Calculated properties

HfTi3Ni2 in Cmcm; r2SCAN; magnetisation: 0.068 T; spin polarisation at Fermi level: -2 %
SrMgPdGa in R3m; r2SCAN; magnetisation: 0.022 T; spin polarisation at Fermi level: -40 %
CsHgZnF6 in Imma; r2SCAN; magnetisation: 0.072 T; spin polarisation at Fermi level: -68 %
Rb3ZnF6 in I4/m; r2SCAN; magnetisation: 0.065 T; spin polarisation at Fermi level: -100 %
V6MoCr5 in Cmmm; r2SCAN; magnetisation: 0.26 T; spin polarisation at Fermi level: -38 %
ZrTi5 in C2/c; r2SCAN; magnetisation: 0.045 T; spin polarisation at Fermi level: -20 %
CrI2Br in C2/m; r2SCAN+U+rVV10; magnetisation: 0.27 T
La5Al9 in R-3m; r2SCAN; magnetisation: 0.023 T; spin polarisation at Fermi level: -14 %